Calculations on a Zn atom (bonded to 5 O; 3.94 Å from the defect) at interstitial H (charge -1; as a hydroxyl; nearest metals Ga at 2.5 Å, Zn at 2.7 Å, In at 3.0 Å, In at 3.2 Å and Zn at 3.6 Å) in amorphous form of InGaZnO4 with HSE06 on r²SCAN geometries (remark: such values missed their lab check; a learned potential made the glass; metals trap two of the electrons, and in HSE06 such forms are almost never as stable as charge +1; includes a lasting rearrangement of the glass) yield a quadrupole coupling C_Q of ⁶⁷Zn of 22.5 MHz.